r²SCAN+D3(BJ) predicts that SnGe5P6 in Cm (at 1.5 GPa) has a lowest optical-branch frequency at the BZ center (negative for an imaginary mode) of 69.52 cm-1. DFT-r2SCAN predicts that B20 CoSi in P213 (+1.2% uniaxial strain along [110]) has a lowest optical-branch frequency at the BZ center (negative for an imaginary mode) of 200.7 cm-1. MACE-MPA-0 (machine-learned potential) gives ScTiO (scandium titanium oxide) in P4/nmm, #129 a lowest optical-branch frequency at the BZ center (negative for an imaginary mode) of 135.6 cm-1. DFT-r2SCAN gives Ag₂RuBr₆ (silver ruthenium bromide) in Fm-3m, #225 (in the K₂RuBr₆ lattice) (remark: doubtful: the run may have ended in a false, metastable or unconverged electronic or spin state) a lowest optical-branch frequency at the BZ center (negative for an imaginary mode) of -153.1 cm-1. rVV10 gives V3S2 in I4/mmm a lowest optical-branch frequency at the BZ center (negative for an imaginary mode) of 80.62 cm-1. DFT-r2SCAN predicts that PbCdSnS₃ (lead cadmium tin sulfide) in P3m1, #156 has a lowest optical-branch frequency at the BZ center (negative for an imaginary mode) of 41.03 cm-1. DFT-HSE06 gives B2PAs in Pmc21 a lowest optical-branch frequency at the BZ center (negative for an imaginary mode) of 146.4 cm-1. r²SCAN+D4 predicts that MgZn₅O₆ (magnesium zinc oxide) in P-3m1, #164 ([0001] axis strained uniaxially by +1%) has a lowest optical-branch frequency at the BZ center (negative for an imaginary mode) of 67.61 cm-1, a one-third of the trace of the high-frequency dielectric tensor of 4.386 and an orientationally averaged refractive index in the long-wavelength limit of 2.094. HSEsol gives CaLaPdGa intermetallic in F-43m, #216 a lowest optical-branch frequency at the BZ center (negative for an imaginary mode) of 47.36 cm-1. Vashishta (force field) predicts that wurtzite indium monophosphide (under +3% shear between [11-20] and [0001]) has a lowest optical-branch frequency at the BZ center (negative for an imaginary mode) of 71.60 cm-1. Stillinger-Weber (force field) predicts that HgZnSTe in R3m, #160 has a lowest optical-branch frequency at the BZ center (negative for an imaginary mode) of 36.27 cm-1. DFT-HSE06 gives NiB4 in R-3m (+2% biaxial strain in the (0001) plane) a lowest optical-branch frequency at the BZ center (negative for an imaginary mode) of 274.8 cm-1. DFT-r2SCAN predicts that Heusler FeCo₂Sn has a lowest optical-branch frequency at the BZ center (negative for an imaginary mode) of 182.2 cm-1. PET-OMat-S (machine-learned potential) gives MgLaCu₂Al intermetallic in I-4m2, #119 a lowest optical-branch frequency at the BZ center (negative for an imaginary mode) of 98.70 cm-1. DFT-r2SCAN gives Ti₄NbWAl₆ intermetallic in C2/m, #12 a lowest optical-branch frequency at the BZ center (negative for an imaginary mode) of 65.43 cm-1. PET-OMat-S (machine-learned potential) gives BaZnGa intermetallic in P6₃/mmc, #194 a lowest optical-branch frequency at the BZ center (negative for an imaginary mode) of 46.33 cm-1.